Calculated properties

PBEsol+DMFT at 600 K gives MnCO3·H2O in P2_1/c, no. 14 (double counting: following, kelvin: 600) a magnetic ions' share of the states at the poorer edge of the gap by DMFT, taken as 0 if there is no gap or a wide band sets it of 6 % and a mean lasting moment of the Mn atoms by DMFT of 4.9 μB. HSE06 gives KTlPb2S3 (potassium thallium lead sulfide) in C2/m, no. 12 a calculated least direct gap of 1.81 eV.